Crystal	Space group	Case	Theory	Remark	Result
amorphous SiO2 with 4.1 OH per nm²	-	Sb atom (in C2H5OSb; bonded to O, and to 2 O of the surface) of the adsorbed product of the step O-H* + O-Sb(OEt)2* → (O)2Sb(OEt)* + EtOH (earlier: Sb(OEt)3 binds at O-H and loses OEt as EtOH), coverage 0.69 per nm²	r²SCAN+rVV10	one small patch, and a learned potential made the glass; the surface is metastable, as it has a lower form; the product may have lower forms	r(Sb-O) 1.93 Å; d_min(Sb_ads–O_surf) 1.97 Å; largest Sb(adsorbate)–O(surface) bond distance 2.00 Å; height above the topmost non-hydrogen atom of the adsorbate-free surface 0.4 Å
tetragonal Ru2Al3	I4/mmm	Ar bound to the Ru vacancy, Ar coordinated by 9 Al and 5 Ru, vacancy formation energy included, Ar referenced to Ar gas and removed Ru to elemental Ru	PBEsol on rescaled r²SCAN geometries	not checked against measurements	solution energy without ZPE correction 8.03 eV; ZPE-corrected solution energy (ZPE from r2SCAN) 8.06 eV
P42/nmc HfO2 containing 3.12 cation% Mg, compensating O vacancies on 1.56% and further uncompensated O vacancies on 1.56% of the O sites	-	0 GPa, Hf31MgO62 quasirandom supercell, single configuration	r²SCAN+rVV10	this method missed its lab check; the tetragonal cell is distorted, and is tetragonal only on average; the cell is held, and may deform if free; linear only in small fields; functionals disagree widely	average clamped static dielectric constant 52.2; smallest principal value of ε_r^S (static) 18.7; intermediate principal clamped static permittivity ε^S 55.3; ε_max^S (static, largest principal value) 82.7
vacancy-compensated In-doped ZrO2 in the antipolar Pbca structure, 6.25% In on cation sites, 1.56% V_O on O sites	-	film constrained in plane to the (001) net of the polar phase, biaxially strained by 0%, own lowest-energy orientation, alloy modeled by one Zr30In2O63 SQS	r²SCAN+rVV10	-	CN_eff(In) 6.3; average bond distance of In to its bonded neighbors 2.183 Å; CN_eff(Zr) 6.8; average bond distance of Zr to its bonded neighbors 2.146 Å; CN_eff(O) 3.4; average bond distance of O to its bonded neighbors 2.146 Å
amorphous InGaZnO_x (In/Ga/Zn molar ratio 2/1/3)	-	O atom (neighbours Zn at 1.86 Å (which has 4 O), Ga at 2.01 Å (5 O), Zn at 2.02 Å (4 O), Zn at 2.36 Å (4 O); 2.51 Å from the defect) at interstitial H (charge -1; as H on metal; nearest metals Zn at 1.6 Å, Zn at 1.7 Å, Zn at 2.8 Å, Zn at 2.8 Å and Ga at 3.0 Å)	LAK on r²SCAN geometries	such values missed their lab check; a learned potential made the glass; usually not the lowest form at this charge	¹⁷O quadrupole coupling C_Q (eQV_zz/h) 3.59 MHz; asymmetry η_Q of the quadrupole coupling tensor 0.16
the reaction H2O* + I* → HI* + OH* on Ni/Si-terminated NiSi(010) (axes b < a < c)	-	-	optB88-vdW//rev-vdW-DF2	not checked against measurements	reaction energy with each species adsorbed separately 0.46 eV
tungsten at the coincidence interface joining Rh(111) to bcc Ta(110)	-	one impurity atom per 0.75 nm², near-coincidence match of 6:5 surface cells, in-plane rotation 19.5°, misfit accommodated by straining the tantalum -0.4% and -2.4%	PBEsol	not checked against measurements; an idealized interface, with no sites tried inside the Ta	minimum segregation energy over all sites, relative to a substitutional site in bulk Rh (negative if bound) 0.09 eV
bare ZnO(10-10) in the wurtzite structure	-	band of the Zn-O stretch of O bonded to Mo and Zn (mixed with the Zn-O stretch of O bonded to Mo and three Zn; one mode per cell) at the reacting site after the step MoO2Cl2 → MoO2Cl* + Cl*, in-plane cell area of 1.3 nm²	rev-vdW-DF2	the product may have lower forms	mean length of the bonds involved in the stretch 2.003 Å
Se-substituted N dangling bond (three Ga back-bonds) near the Al2O3/GaN(0001) interface	-	in the GaN, 1.2 Å away from interface 2 with Al2O3, nitrogen face (000-1)	HSE06	one site in one model; shallow levels aren't counted	q (E_VBM ≤ E_F ≤ E_CBM, GaN) 0.00 e
short-circuited TiN(001)/PbZr0.5Ti0.5O3(001)/TiN(001) heterostructure with PbZr0.5Ti0.5O3 in the tetragonal P4mm phase	-	16 cation planes thick, ending in (Zr,Ti)O2 below and PbO above, ordered alloy, rock-salt TiN strained to fit the film, abrupt single-domain model, polarized toward the top interface, at the interface that the polarization points away from	r²SCAN+rVV10	not checked against measurements; the electrode is strained by up to 5.5%	number of contacts from film Ti to electrode N, normalized by interface area 3.1 per nm²; d_min(Ti_film–N_electrode) 2.42 Å; average contact length d_avg from titanium in the film to nitrogen in the electrode 2.42 Å; area density of Ti···Ti contacts spanning the film–electrode interface 12.6 per nm²; nearest film titanium to electrode titanium distance 3.12 Å; mean interfacial contact distance d(Ti–Ti) between film and electrode 3.12 Å
reactant-side complex (gas-phase protolysis, AlFI2 + HI → AlI3 + HF)	-	in the singlet electronic state	ωB97M-V//ωB97X-D3(BJ)	not checked against measurements	enthalpy minus the summed enthalpies of the isolated reactants, all at 298 K -30.6 kJ mol⁻¹
amorphous InGaZnO_x (In/Ga/Zn molar ratio 2/1/1)	-	In atom (bonded to 6 O; 3.85 Å from the defect) at an O vacancy with one H 2.6 Å away (charge -1; as H on metal; the missing O was bonded to 2 In and 2 Zn; the metals nearest to the vacant site are Zn at 1.6 Å, In at 1.9 Å, In at 2.1 Å, Zn at 2.5 Å and Zn at 3.5 Å)	LAK on r²SCAN geometries	such values missed their lab check, which had only other elements; a learned potential made the glass; metals trap two of the electrons, and in HSE06 such forms are almost never as stable as charge +1	¹¹⁵In quadrupole coupling C_Q (eQV_zz/h) -88 MHz
amorphous Ga2O3	-	O atom (bonded to 3 Ga; 3.75 Å from the defect) at interstitial H (charge -1; as H on metal; nearest metals Ga at 1.5 Å, Ga at 2.4 Å, Ga at 3.1 Å, Ga at 3.2 Å and Ga at 3.3 Å)	r2SCAN	such values missed their lab check; a learned potential made the glass; usually not the lowest form at this charge	¹⁷O quadrupole coupling C_Q (eQV_zz/h) 5.26 MHz; asymmetry η_Q of the quadrupole coupling tensor 0.54
TiO2-terminated tetragonal SrTiO3(001), initially bare, with 2.5 O per nm² each replaced by 2 Cl	-	surface area of 1.21 nm² per cell	r²SCAN+rVV10	from a provisional projection	mean Cl-Ti ICOHP for added chlorine bonded to 2 Ti -2.51 eV; ICOBI bond index of the Cl–Ti bonds, averaged over added Cl with Ti coordination number 2 0.39
Cd-doped cubic BN (F-43m) with 3.12% of the B sites substituted (2.7×10²¹ cm⁻³)	-	non-SOC calculation, ordered array of neutral impurities, host at its undoped r2SCAN lattice constants	r2SCAN	not checked against measurements; the valence band edge is ill-defined	theoretical mean energy of the majority-spin in-gap impurity band above the valence band maximum 0.41 eV; theoretical lower edge of the majority-spin in-gap impurity band relative to the VBM 0.30 eV; theoretical energy from the top of the valence band to the top of the majority-spin impurity band within the bandgap 0.57 eV; fractional occupation of the majority-spin impurity band in the band gap 100 %; Cd character of the majority-spin in-gap impurity band 19 %; proportion of the impurity-induced majority-spin gap states on the cadmium atom's nearest neighbours 40 %
HfSiO4 (amorphous)	-	reaction Hf-O + CH3OH → Hf-OCH3 + H-O of one molecule with one Hf-O bond, scissile bond 2 Å, one site picked for a low-lying TS, Hf reaction center bound to 6 O, departing O bound to 1 Si and 1 Hf at 164° from the scissile bond	rev-vdW-DF2 on r²SCAN+rVV10 geometries	barely checked against measurements; a learned potential made the glass; other bonds change too; probably about 0.2 eV too low, to judge by coupled cluster on molecules; the search is unsure in glasses with a metal	transition-state energy relative to the gas-phase molecule and pristine glass -0.35 eV